Calculated properties

With r²SCAN + spin-orbit coupling, we obtain for tetragonal TiMn₂B₂ (#139) a mL(Mn) with spins along the c direction of 0.014 μB and an orbital moment of Mn for a-axis magnetisation of 0.014 μB.
Calculations on electrons in the conduction band of tetragonal beryllium hypophosphite (#92) with HSE06 + spin-orbit coupling yield a maximum PF/τ at room temperature of 6.2 ×10¹⁰ W/(m K² s), a maximum PF/τ at 600 K of 10 ×10¹⁰ W/(m K² s) and a maximum PF/τ at 900 K of 11 ×10¹⁰ W/(m K² s).
Calculations on B1 zinc oxide with GW (G0W0 from r²SCAN) yield a calculated band gap Eg of 3.27 eV. In the lab, ZnO (phase not stated) shows a band gap of 3.4 eV (intrinsic, undoped).
With DFT (r2SCAN), we obtain for Au-197 Mossbauer data on hexagonal Ag₃Au₃Al₂ (#189) a quadrupole splitting (QS) at the Au site of -1.24 mm/s, a principal EFG component Vzz at the Au site of -10.8 ×10²¹ V/m² and an EFG asymmetry (Au) of 0.72.
With r²SCAN + spin-orbit coupling, we obtain for tetragonal Co₂Rh₉Ir (#123) a magnetocrystalline anisotropy energy per unit volume of -0.17 MJ/m³ and a magneto-crystalline anisotropy energy E_MCA of -0.084 meV per magnetic atom.
With r²SCAN + spin-orbit coupling, we obtain for rhombohedral ZrCo₄Ga₃ (#166) a magnetocrystalline anisotropy energy per unit volume of 0.033 MJ/m³ and a magneto-crystalline anisotropy energy E_MCA of 0.0053 meV per magnetic atom.
With r²SCAN with HSE06 band edges, we obtain for S on N's site in CdGaON (Pca21) (in equilibrium with the phases into which the crystal would decompose) (remark: further charges may be stable) a formation energy (EF = Eg/2) of 0.42 eV.
Calculations on the vanadium self-interstitial in epsilon-silver vanadium oxide with r²SCAN with HSE06 band edges (remark: further charges may be stable) yield a classical activation energy for non-radiative capture of a hole by the defect with charge +4 of 0.14 eV and a PL band maximum ħω_max for radiative capture of a VBM hole in charge state +4 of 0.62 eV.